SiH(NMe2)3 adsorbed on amorphous InGaZnO4 with 6.9 OH per nm², coverage 0.86 per nm², intact by r2SCAN+rVV10 (remark: one small patch, and a learned potential made the glass; the surface is metastable, as it has a lower form; at best metastable, as a reacted form is lower in r2SCAN+rVV10) -> shortest bond from adsorbate N to surface Ga 2.04 Å, shortest bond from adsorbate Si to surface O 1.92 Å, minimum H-bond length, surface O-H···N (H···acceptor distance) 1.87 Å, largest change in Si–N bond distance upon adsorption 0.171 Å, largest change in C–N bond distance upon adsorption 0.036 Å, largest change in C–H bond distance upon adsorption -0.010 Å